Calculations on a 2D sheet of PbSnSeS with GGA-PBEsol (remark: doubtful: the cell and its end members may not have kept one structure) yield an enthalpy of mixing from the two-dimensional end members PbSnS2 and PbSnSe2 of the same structure type of 11.52 meV atom⁻¹.